## amorphous GaZnO_x (Ga/Zn = 5/1), O atom (of those within 4 Å) whose 1s level changes most at an O vacancy holding one H (charge +1)
r2SCAN ΔSCF results
remark: not checked against measurements; a learned potential made the glass; without the cell's charged background, about 0.2 eV higher per unit of positive charge; some sites include a lasting rearrangement of the glass
O 1s ⟨ΔE_b⟩ over 6 sites (zero at the mean O binding energy of the film without defects): 0.02 eV
O 1s binding energy minus its mean over O atoms in the defect-free film, lowest of 6 sites: -0.77 eV
XPS binding-energy shift of O 1s from the oxygen average in the defect-free film (highest value among 6 sites): 1.08 eV

## Sb substituting for Si at the (114)[1-10] symmetric tilt grain boundary in C11b MoSi2, one solute atom per 0.81 nm²
r²SCAN results
remark: not checked against measurements
impurity segregation energy at the most favourable site with respect to a substitutional lattice site in bulk MoSi₂ (negative = exothermic): -0.97 eV

## Si2H6 adsorbed on Si-terminated CoSi2(111) precovered with 5.4 SiCl per nm², 1.12 nm² cell
rev-vdW-DF2 results
r_max(Si–H), adsorbate-internal bonds: 1.50 Å
Si–Si bond length in the adsorbate: 2.35 Å

## amorphous In-Ga-Zn-O (In:Ga:Zn = 1:1:2), Ga atom (bonded to 4 O; 2.84 Å from the defect) at interstitial H (charge +1; as a hydroxyl; nearest metals Zn at 2.3 Å, In at 2.6 Å, In at 2.8 Å, Ga at 2.8 Å and Zn at 3.3 Å)
LAK on r2SCAN geometries results
remark: such values missed their lab check; a learned potential made the glass
C_Q(⁷¹Ga): 12.9 MHz

## silicon-rich hydrogenated amorphous silicon nitride (SiN:H) with 13% H (modelled as Si52N56H16), reaction Si-N + H2O → Si-OH + H-N of one molecule with one Si-N bond, at one 1.78 Å bond picked for a low transition state, with the attacked Si bonded to 3 N and 1 Si, and the leaving N to 3 Si at angles of 103° and 113° to the bond
r2SCAN+rVV10 results
remark: not checked against measurements; the glass is a bond-switching model
encounter complex energy relative to the infinitely separated molecule and glass: -0.63 eV

## amorphous In-Ga-Zn-O (In:Ga:Zn = 5:1:3), In atom (bonded to 5 O; 3.90 Å from the defect) at an O vacancy (charge +2; the missing O was bonded to 2 In and 1 Zn; nearest metals Zn at 2.2 Å, In at 2.3 Å, In at 2.7 Å, Zn at 3.2 Å and In at 3.3 Å)
r²SCAN results
remark: such values missed their lab check, which had only other elements; a learned potential made the glass
quadrupole coupling constant C_Q of ¹¹⁵In: -167 MHz
quadrupolar asymmetry parameter η_Q: 0.58

## wurtzite AlN with Sb on 25% of the cation sites, stress-free, one quasi-random Al36Sb12N48 cell
r2SCAN+rVV10 results
remark: this method missed its lab check
ε_xx^∞ (x ⊥ c): 6.95
high-frequency dielectric constant parallel to the c axis: 7.57

## Sc–OH bond cleavage in gas-phase Sc(OH)
B2GP-PLYP-D3(BJ)//ωB97X-D3(BJ) results
remark: not checked against measurements
bond strength (BDE, 0 K): 4.90 eV

## amorphous GaZnO_x (Ga/Zn = 1/5), O atom (neighbours Zn at 1.95 Å (which has 4 O), Zn at 1.97 Å (4 O), Zn at 1.99 Å (3 O), Zn at 2.04 Å (4 O); 3.16 Å from the defect) at an O vacancy (charge +1; the missing O was bonded to 1 Ga and 2 Zn; nearest metals Zn at 1.7 Å, Zn at 1.8 Å, Ga at 2.5 Å, Zn at 2.7 Å and Zn at 2.8 Å)
LAK on r2SCAN geometries results
remark: a learned potential made the glass; this form is never the stable one in HSE06
s-orbital spin population in the atom's PAW sphere: 0.004 electrons
n_p↑ − n_p↓ within the atomic PAW sphere: 0.051 electrons

## orthorhombic Ni1 Si1(011) surface [Pnma], outer planes as cut: Si2/Ni2/Ni2/Si2 at depths of 0.0/0.8/1.1/1.9 Å, axes: 5.2 × 3.4 × 5.6 Å
r2SCAN+rVV10//rev-vdW-DF2 results
remark: not checked against measurements
surface formation energy: 1.96 J/m²

## amorphous TiO₂ film surface with an areal OH density of 4.1/nm², reaction C3H9OSi* + H2 → C3H10OSi + H* at a full inhibitor layer of (dimethylamino)trimethylsilane (bound by SiMe3(NMe2) + H* → SiC3H9* + C2H7N; 3.4 per nm²), 1.46 nm² supercell, gas pressure 10 Pa
transition-state theory on HSE06-D3(BJ)//r2SCAN+rVV10 results
remark: r2SCAN+rVV10 missed its lab check on layers' densities and losses; one patch of a glass that a learned potential made
log10 of the net rate per site in s⁻¹ at 150 °C, ignoring competing reactions: -18.2
log10 of the net rate per site in s⁻¹ at 250 °C, ignoring competing reactions: -13.7
log10 of the net rate per site in s⁻¹ at 350 °C, ignoring competing reactions: -11.0
log10 of the net rate per site in s⁻¹ at 450 °C, ignoring competing reactions: -9.1

## amorphous Si3N4 with 4.3 NH2 and 4.3 NH per nm², reaction [C5H7O2]* + Mo(CO)6 → [C5H7O2]Mo(CO)5* + CO at a full inhibitor layer of acetylacetone (enol) (bound by Hacac + NH2* → C5H7O2* + NH3; 3.4 per nm²), less one molecule per cell,, 1.16 nm² cell, gas at 10 Pa
transition-state theory on HSE06-D3(BJ)//r2SCAN+rVV10 results
remark: not checked against measurements; an unconfirmed saddle; its edge-sharing tetrahedra may be unusually reactive; one patch of a glass that a learned potential made; the slab has a lower form; with estimated vibrations
log10 of the net rate per site in s⁻¹ at 150 °C, ignoring competing reactions: -9.6
log10 of the net rate per site in s⁻¹ at 250 °C, ignoring competing reactions: -7.8
log10 of the net rate per site in s⁻¹ at 350 °C, ignoring competing reactions: -6.5

## gaseous Al(allyl)3, name: tris(allyl)aluminium
PBE0-D3(BJ)//ωB97X-D3(BJ) results
remark: not checked against measurements
vertical ionisation energy (VIE): 7.81 eV
AIE (cation rearranges): 7.50 eV
AEA with rearrangement upon electron attachment: 0.38 eV
E(neutral) − E(anion) at the rearranged anion geometry: 1.35 eV

## gas-phase dissociation AlCl(OMe) → AlCl + OCH3
B2GP-PLYP-D3(BJ)//ωB97X-D3(BJ) results
remark: not checked against measurements
bond strength (BDE, 0 K): 2.87 eV

## a stack of monoclinic HfO2(001) between TaN(001) electrodes, interface 2
HSE results
remark: one small model of the interface; this method failed its lab check on electron barriers
hole injection barrier from the electrode Fermi level into the oxide valence band: 4.97 eV

## OH-covered a-SiO₂ with 4.1 OH nm⁻², reaction O-H* + O-SiMe2(NMe2)* → (O)2SiMe2* + HNMe2 (later ligand exchange; following O-H* + SiMe2(NMe2)2 → O-SiMe2(NMe2)* + HNMe2; the grafted Si is bonded to one O of the surface), 1.45 nm² surface cell
HSE06-D3(BJ)//r2SCAN+rVV10 results
remark: r2SCAN+rVV10 missed its lab check on barriers; a lower path may exist; one patch of a glass that a learned potential made
reaction barrier: 0.92 eV
reverse activation barrier measured from the adsorbed final state: 1.00 eV

## electron-impact fragmentation of SiH₂(CO) gas into the anion SiH₂⁻ and the cation CO⁺
CCSD(T)//ωB97X-D3(BJ) results
remark: not checked against measurements
thermodynamic energy threshold E_thr at 0 K: 13.85 eV

## extra Na atom in low-density amorphous SiO₂, E_F = (E_VBM + E_CBM)/2
HSE06 on r2SCAN geometries results
remark: not checked against measurements; the glass is a bond-switching model
thermodynamically stable charge state: 1 e

## the reaction CHCHCHCHCHO* + O* → CCHCHCHCHO* + OH* on Ni(111)
harmonic transition-state theory on rev-vdW-DF2 results
remark: this method missed its lab check on barriers
log10 k_fwd (s⁻¹ per site, unit coverages) at 200 °C: 0.3
log10 k_fwd (s⁻¹ per site, unit coverages) at 300 °C: 2.5
log10 k_fwd (s⁻¹ per site, unit coverages) at 400 °C: 4.1
log10 of the reverse rate constant in s⁻¹ at 300 °C, per site at unit coverages: 4.1

## the aqueous cleavage of the Si-Ge bond of Si(GeH3)(OH)2-GeH3 (a cluster model of SiGe) by H3PO4, 3 further explicit waters, etchant at 1 mol/L, associative path
B3LYP-D4/C-PCM results
remark: this method missed its lab check; ωB97M-V's barriers for Ge and SiGe are far above those from measured etch rates
Gibbs energy change at 25 °C on going from the structure at the foot of the ωB97M-V barrier to the one at its top: 77.8 kJ mol⁻¹

## gaseous Al(iBu), name: isobutylaluminium
binary-encounter-Bethe (BEB) theory on Hartree-Fock orbitals with an ωB97M-V threshold results
remark: not checked against measurements
total electron-impact ionization cross section at the peak: 14.7 Å²
electron energy at the ionization cross section maximum: 64 eV

## clean Si(001) 2×1, reaction Ge (second layer) + Si (top layer) → Ge (top layer) + Si (second layer) (direct exchange between the top two layers; the two bonded atoms swap places directly, with no adatom or vacancy to help), 2.36 nm² surface cell
HSE06-D3(BJ)//r2SCAN+rVV10 results
remark: not checked against measurements; a bare dimer is flat rather than buckled in some state
energy change of the reaction: -0.08 eV
reaction energy to the product, at the best site found: -0.31 eV

## [Ni(NO₃)₃(H₂O)₃]⁻ dissolved in water, octahedral, triplet, ligand bound by 3 O; ligand, in any protonation state: nitrate
B3LYP-D4/C-PCM with 12 explicit outer waters results
d_av(Ni–O_ligand): 2.111 Å
d_avg(Ni–OH₂): 2.066 Å
number of hydrogen bonds accepted from the solute by outer-shell water molecules: 3
number of solute–outer water hydrogen bonds with the solute as acceptor: 7

## single Co atom on freestanding single-vacancy (SV) graphene, one C atom removed
RPBE on r2SCAN+rVV10 geometries results
remark: the same calculation in r2SCAN+rVV10 missed its lab check
binding energy at the most stable site, relative to the free atom (positive = bound): 6.67 eV
penetration transition-state energy vs. free atom: -3.80 eV
energy of the most strongly bound site measured from the adatom state on the pristine sheet: -6.53 eV
E_TS for penetration vs. adatom on the pristine sheet: -3.67 eV